[HSE06] RuIBr2 [Amm2]: calculated band gap = 0.7 eV
[r2SCAN+rVV10] NbTeS4 [P-1]: calculated band gap = 0.5 eV
[HSE06] Ba3InSe4Br [I4/mcm]: calculated band gap = 3.1 eV
[HSE06] K2TlBiF6 [R3]: calculated band gap = 5.2 eV
[HSE06] Na3ErCl6 [P21/c] (remark: 4f levels left out): calculated band gap = 6.8 eV
[HSE06] SbAsTe3 [Pnma]: calculated band gap = 0.8 eV
[r²SCAN] Sr2Au4In3 [Cmce]: calculated band gap = 0.0 eV
[HSE06] K3CoF6 [C2/m]: calculated band gap = 4.2 eV